formula; space group; case; theory; remark; result
OH-terminated amorphous InGaZnO4 (6.9 OH nm⁻²); -; band of the O-H stretch of weakly hydrogen-bonded OH bonded to Ga (one mode per cell) at the reacting site before the step O-H* + SiH3(NiPr2) → O-SiH3* + HNiPr2, 1.2 nm² cell; GGA-PBEsol; "such values missed their lab check in r2SCAN+rVV10; one small patch, and a learned potential made the glass"; band position (harmonic approximation) 3478 1/cm
α-In2Se3-prototype monolayer AlGaSSe2 (top to bottom Se-Ga-S-Al-Se); -; the polar form is the one with its fourfold metal below, in the reversed form with its fourfold metal above, on the polar form's lattice; r2SCAN+rVV10; "not checked against measurements; the polar form has no barrier to reversal"; "Al–Se interatomic distance around Al with 6 nearest neighbours 2.47 Å; Al–S interatomic distance around Al with 6 nearest neighbours 2.60 Å; Ga–S interatomic distance around Ga with 4 nearest neighbours 2.20 Å; Ga–Se interatomic distance around Ga with 4 nearest neighbours 2.44 Å"
the gas-phase abstraction B(CH3)3 + NH2 → B(CH2)(CH3)2 + NH3; -; -; ωB97X-D3(BJ); -; "entropy change of the reaction at 298 K and 1 bar 5.8 J/(mol K); change in zero-point energy on reaction 7.8 kJ/mol"
HfSiO4; I41/amd; Ti on Hf's site next to a vacancy of Hf, charge -1, spin 1/2, about C1 symmetry, nucleus: Si with 4 O at 1.61 to 1.69 Å, 1.69 Å from the atom with the most spin; r2SCAN on HSE06 geometries; this charge is never the stable one; local spin population from Voronoi analysis -0.008 electrons
bare monoclinic HfO2(-111); -; "C atom (bonded to 3 H and C; one of 6 alike) of intact adsorbed SiH2(NHtBu)2, coverage 0.76 per nm²"; r2SCAN ΔSCF on r2SCAN+rVV10 geometries; "its lab check passed, but had no case like this; at best metastable, as a reacted form is lower"; C 1s binding energy (referenced to the vacuum level of the adsorbate-free surface, calibrated to one measured line) 289.94 eV
tetragonal rutile SnO2; -; Mo_{Sn} defect, charge +1, spin 1/2, about D2h symmetry, nucleus: Sn with 6 O at 2.06 to 2.11 Å, 3.73 Å from the atom with the most spin, mean of 4 alike; DD-PBE0 on HSE06 geometries; -; local spin population from Voronoi analysis 0.004 electrons
all-amorphous ZrO2-on-Al2O3 stack; -; "O atom (bonded to 3 Al at 1.81 to 1.83 Å; 2.4 Å from the defect's centre; 3.9 Å into the amorphous Al2O3 from the other interface) at an O vacancy (charge 0; 5.2 Å into the amorphous Al2O3 from the interface) in a stack"; r2SCAN ΔSCF on HSE06 geometries; "atoms' shifts narrowly missed their lab check; one small model of the interface; includes this model's interface dipole"; O 1s binding energy shift relative to the average inside the defect-free amorphous ZrO2 1.02 eV
amorphous In-Zn-O with In:Zn = 1:2; -; "Zn atom (bonded to 4 O; 2.92 Å from the defect) at an O vacancy (charge 0; the missing O was bonded to 2 In and 2 Zn; nearest metals In at 1.5 Å, Zn at 1.9 Å, Zn at 2.4 Å, In at 2.5 Å and Zn at 2.9 Å)"; LAK on r2SCAN geometries; "such values missed their lab check; a learned potential made the glass; includes a lasting rearrangement of the glass"; electric quadrupole interaction constant C_Q(⁶⁷Zn) 21.2 MHz
inward migration of phosphorus at the Si/Ti-terminated (0001) surface of Ti5Si3; -; 2.1 P atoms/nm², from its most stable site up to 2.15 Å deep to that 2.15 to 4.3 Å deep; RPBE on rescaled rev-vdW-DF2 geometries; not checked against measurements; effective barrier for the overall process, ZPE not included 3.42 eV
C; Fd-3m, cubic; Cd_{C} defect, charge -1, spin 1/2, about C3v symmetry, nucleus: C with 4 C at 1.52 to 1.55 Å, 5.38 Å from the atom with the most spin, mean of 3 alike; r2SCAN on HSE06 geometries; -; local spin population from Voronoi analysis 0.010 electrons
Si-terminated PtSi(011) slab with Nb substituted at one Si site 5.1 Å below the surface; -; axes b < a < c; r2SCAN+rVV10 on rescaled rev-vdW-DF2 geometries; the same calculation in rev-vdW-DF2 missed its lab check on pure metals; substitutional formation energy E_form (Nb supplied by solid niobium, Si removed to solid silicon) 1.93 eV
thallium-doped Si3Ge (P-4m2) containing 3.8×10²⁰ cm⁻³ of substitutional Tl_Ge (3.12% of that sublattice); -; ordered alloy, periodic array of neutral dopants, at the undoped r2SCAN lattice, no spin-orbit coupling; HSE06 on r2SCAN geometries; not checked against measurements; "energy of the VBM above the Fermi level for the undoped host at the same hole concentration, assuming rigid bands 0.180 eV; N(EF) of the undoped host with rigid bands at the same hole concentration 3.4e+21 per eV per cm³"
AlH2(CH3) adsorbed on the Al-terminated NiAl(100) surface; -; -; optB88-vdW//rev-vdW-DF2; the same calculation in rev-vdW-DF2 missed its lab check on binding energies; "Gibbs adsorption energy within the harmonic approximation at 200 °C and 10 Pa -1.44 eV; Gibbs adsorption energy within the harmonic approximation at 300 °C and 10 Pa -1.19 eV; Gibbs adsorption energy within the harmonic approximation at 400 °C and 10 Pa -0.93 eV"
amorphous multicomponent oxide with In, Ga and Zn cations in a mole ratio of 3:2:1; -; "In atom (bonded to 6 O; 2.96 Å from the defect) at interstitial H (charge -1; as a hydroxyl; nearest metals Zn at 2.2 Å, Zn at 2.4 Å, Zn at 2.5 Å, In at 3.0 Å and In at 3.1 Å)"; LAK on r2SCAN geometries; "such values missed their lab check, which had only other elements; a learned potential made the glass; the structure isn't a minimum in HSE06; it may ionize in a larger cell; metals trap two of the electrons, and in HSE06 such forms are almost never as stable as charge +1; the sign means little, as η is near 1"; C_Q(¹¹⁵In) 217 MHz
amorphous Al2O3 bearing OH, reconstructed and then loaded with 0.9 HF per square nanometre; -; recoil ejection of AlF(OH) from the surface, kick along the outward normal to the group AlF(OH) as a whole, which has 2 Al-O bonds to the surface and whose Al lies 2.05 Å below the highest atom, 1.11 nm² cell at 0 K; r2SCAN molecular dynamics; "not checked against measurements; a learned potential made the glass"; "kinetic energy left in the outward centre-of-mass motion of AlF(OH) once free of the surface, estimated for a recoil of 16.22 eV 1.96 eV; kinetic energy left in the outward centre-of-mass motion of AlF(OH) once free of the surface, estimated for a recoil of 17.15 eV 3.81 eV; kinetic energy left in the outward centre-of-mass motion of AlF(OH) once free of the surface, estimated for a recoil of 19.18 eV 6.84 eV"
β-Ga2O3; C2/m, monoclinic; Li_{Ga}-Li_{Ga} associate, charge -1, spin 1/2, on the Ga site with 4 O at a mean 1.84 Å and the Ga site with 4 O at a mean 1.84 Å, about C2 symmetry; HSE; -; "total spin population on the Ga atoms -0.02 electrons; total spin population on the Li atoms 0.00 electrons; total spin population on the O atoms 1.02 electrons"
amorphous SiO2 (OH/Si = 1/6, modeled as Si36O75H6); -; one CO2 molecule, at one cell's bottleneck, in a ring of 11 Si and 11 O atoms, centred 1.91 Å from the nearest atom of the undisturbed glass, closest contact O to H 2.18 Å; r2SCAN on r2SCAN+rVV10 geometries; "not checked against measurements; the glass is a bond-switching model"; "overall permeation barrier along the optimal minimum-energy path (MEP) through the glass, referenced to the isolated gas species 1.26 eV; bottleneck energy of the easiest diffusion path through the glass, relative to the most stable site 1.32 eV"
wurtzite AlN; P63mc; Hf on Al's site next to Sc on Al's site, charge -1, spin 1, about Cs symmetry, nucleus: Sc with 4 N at 2.09 to 2.15 Å, part of the defect, 2.79 Å from the atom with the most spin; r2SCAN on HSE06 geometries; -; local spin population from Voronoi analysis 0.551 electrons
transition state for the oxidative addition reaction CoH(PF3)3 + NH3 → CoH2(NH2)(PF3)3 in the gas phase; -; quintet path; ωB97X-D3(BJ); -; "imaginary-mode wavenumber (magnitude) 440 1/cm; r(P–H) for the extra bond linking the two reactants 1.82 Å; P-H MBO (additional reactant–reactant bond) 0.47; Hirshfeld charge of the first reactant fragment 0.03 e; sum of atomic spin populations over the first reactant 3.33"
GaN; -; W_{i} defect, charge +2, spin 1, about Cs symmetry, nucleus: Ga with 4 N at 1.92 to 1.97 Å, 3.29 Å from the atom with the most spin, mean of 2 alike; PBEsol on HSE06 geometries; the isotropic part lacks core polarization; "⁶⁹Ga isotropic hyperfine coupling 22.2 MHz; anisotropic part (A∥ − a_iso)/2 of the ⁶⁹Ga hyperfine interaction 1.10 MHz"
the reaction SiH3N(CH3)2* → SiH2N(CH3)2* + H* on Si-terminated tetragonal MoSi2(112) precovered with 3.6 (Cp) per nm²; -; 1.65 nm² cell; rev-vdW-DF2; "the layer rearranges into a higher form than its reference, and a lower one may exist; the search may have missed a lower arrangement of the layer"; "r(Si···H) of the scissile bond in the transition structure 1.62 Å; magnitude of the TS imaginary frequency with the slab atoms held fixed 253 1/cm; q_Bader(ads) at the TS -0.32 e; zero-point energy correction to the forward activation energy -0.01 eV"
hydrogenated amorphous silicon carbonitride (a-SiCN:H, 21 at.% H, Si46N32C26H28 cell); -; reaction Si-H + H2 → Si-H + H2 of one molecule with one Si-H bond, at one 1.46 Å bond picked as typical, with the attacked Si bonded to 1 H and 3 N, and the leaving H to 1 Si; transition-state theory on r2SCAN+rVV10; "not checked against measurements; the glass is a bond-switching model; other bonds change too; this glass's gap and easiest reactions may be those of defects; no tunnelling or back reaction"; "log10 of the rate constant in s⁻¹ from the pre-reaction complex at 400 °C -5.5; log10(r/s⁻¹) for the per-bond rate r at 400 °C and an equilibrium gas pressure of 1 bar -12.1; log10 of the rate constant in s⁻¹ from the pre-reaction complex at 900 °C 1.7; log10(r/s⁻¹) for the per-bond rate r at 900 °C and an equilibrium gas pressure of 1 bar -4.2"
Ta2C; P-3m1; Cd migration by the vacancy mechanism, on Ta's site, paired with a vacancy of Ta; RPBE on r2SCAN geometries; "not checked against measurements; activation energies built on it missed their lab check"; "activation energy for migration within the (001) plane 3.90 eV; Em (3D), upper bound 6.15 eV; highest saddle-point energy for solute jumps, relative to the most stable solute–vacancy pair 2.14 eV"
the reaction CH3OH* → CH3* + OH* on Ru(0001) precovered with 9.8 CO per nm²; -; 1.02 nm² cell; optB88-vdW//rev-vdW-DF2; "the same calculation in rev-vdW-DF2 missed its lab check on clean surfaces' barriers; the barrier may be too high, as the path starts above the reactants' lowest state"; "barrier height from the adsorbed reactant to the transition state 2.04 eV; reverse barrier referenced to the products adsorbed separately 2.24 eV; energy of the activated complex relative to the reactant in the gas phase 0.92 eV; transition-state energy relative to that on the clean surface, both referenced to the gas phase 0.04 eV"